DFT results

triclinic Zn-Ga-Al compound Zn2Ga5Al4 in No. 2; r2SCAN (remark: metallic, and in good metals electrons carry most of the heat); bulk-to-shear modulus ratio: 11.1; longitudinal acoustic velocity: 3.85 km s⁻¹; shear wave velocity: 1.09 km s⁻¹; mean sound velocity vm: 1.24 km s⁻¹; Debye temperature θD: 146 K; glass limit of κ_lat: 0.52 W/(m·K)
4BS (tetrabasic lead sulphate); r2SCAN; bulk-to-shear modulus ratio: 1.82; longitudinal acoustic velocity: 2.53 km s⁻¹; shear wave velocity: 1.43 km s⁻¹; mean sound velocity vm: 1.59 km s⁻¹; Debye temperature θD: 179 K; glass limit of κ_lat: 0.43 W/(m·K)